Computed values

CoTi in #221 | DFT-PBEsol | unit cell dimension a: 2.940 angstrom | D_calc: 6.978 g/cm3 | mean NN distance: 2.546 angstrom | minimum first-shell coordination distance d_min of Co: 2.546 angstrom | largest Co–ligand distance in the first coordination shell: 2.546 angstrom; vs lab value: a = 2.99 Å (A2, probably ordered as B2 type)
BCrF6In in #1, up-up-down spin configuration | DFT-HSE06 | max. atomic spin moment m_s: 3.676 μB | total energy with respect to the solution started from parallel spins: -0.053 meV per Cr atom
Zr3TiO8 in I-42m, -0.8% biaxial strain in the (001) plane | HLE17 | calculated minimum direct band gap: 3.637 eV
Co2GeMg2 in #127 | DFT (LDA) (remark: doubtful) | magnetic moment: 0.00 μB per atom
NbSn3S7Se in R3m | DFT-r2SCAN | formation energy: -0.60 eV per atom
CO2 in #60, at 2 gigapascals | HSE06+D3 | calculated band gap: 8.48 eV
BaCo2Si in #194 | DFT-HSE06 | magnetic moment: 0.89 μB per atom
Ba3NiO4 in R-3c, +2% uniaxial strain along [0001] | rigid-ion Morse (force field) | mean atomic volume: 19.2 Å^3/atom
CrPt4 in P-1, -2.4% biaxial strain in the (100) plane | DFT-PBEsol | mean atomic volume: 14.1 Å^3/atom
NaHSe in C2/m | r²SCAN+D3(BJ) (remark: doubtful) | optical extinction coefficient at a wavelength of 193 nm: 1.019
GeO8SiTi2 in #82, using the Hf2GeSiO8 cell parameters | DFT-r2SCAN (remark: doubtful) | m_e*: 2.95 mₑ
Lu4CuIn3 in P4/mmm, +0.8% biaxial strain in the (001) plane | SG4 (remark: doubtful) | density of states within about 0.2 eV of the Fermi energy: 0.682 states/eV per atom